{"compound": "HfNbCSn", "space_group": "P-3m1", "method": "DFT-r2SCAN", "density of states within about 0.2 eV of the Fermi level [states/eV per atom]": 0.337}
{"compound": "Au3Ag(100) surface", "space_group": "I4/mmm, No. 139", "system": "film thickness 8.1 Å", "method": "DFT-r2SCAN", "calculated band gap [eV]": 0.0}
{"compound": "Nb4V2Mo3(10-10) surface", "space_group": "P-3m1, No. 164", "system": "film thickness 3.9 Å", "method": "DFT-r2SCAN", "density of states within about 0.2 eV of the Fermi level [states/eV per atom]": 1.411}
{"compound": "MoRu2Si", "space_group": "P4/mmm, No. 123", "system": "neutral V_{Mo} defect, simulation box of 32 atoms", "method": "DFT-r2SCAN", "mean outward shift of the defect site's first shell of neighbours [Å]": -0.005, "largest shift of a host atom [Å]": 0.082}
{"compound": "Zr5Al3", "space_group": "I4/mcm", "system": "(101) surface, 4.8 Å film", "method": "MACE-MPA-0 (machine-learned potential)", "surface energy [J/m2]": 1.6}
{"compound": "RuIrCo3", "space_group": "Imm2, No. 44", "method": "DFT-PBEsol", "longitudinal speed of sound in a polycrystal [km/s]": 6.198, "transverse speed of sound in a polycrystal [km/s]": 3.569, "elastic Debye temperature [K]": 521.7}
{"compound": "YNi4Sn6(001) surface", "space_group": "I-42m, No. 121", "system": "film thickness 13.9 Å", "method": "r2SCAN+rVV10", "work function [eV]": 4.6}
{"compound": "CaMg5Y4", "space_group": "P4/mmm, No. 123", "method": "DFT-HSE06", "density of states within about 0.2 eV of the Fermi level [states/eV per atom]": 0.803}
{"compound": "FePt4(100) surface", "space_group": "I4/m, No. 87", "system": "film thickness 6.1 Å", "method": "DFT-PBEsol", "work function [eV]": 5.2}
{"compound": "Bi4SeS2", "space_group": "C2/m, No. 12", "method": "r2SCAN+D3(BJ)", "density of states within about 0.4 eV of the Fermi level [states/eV per atom]": 0.179}
{"compound": "W2Ir9Pt", "space_group": "P4/mmm", "system": "neutral Ir-on-Pt antisite, 48-atom cell", "method": "r2SCAN+SOC", "density of states within about 0.4 eV of the Fermi level [states/eV per atom]": 0.647}
{"compound": "Sc3Hf4Zr4(001) surface", "space_group": "Immm, No. 71", "system": "film thickness 17.4 Å", "method": "r2SCAN+SOC", "work function [eV]": 3.4}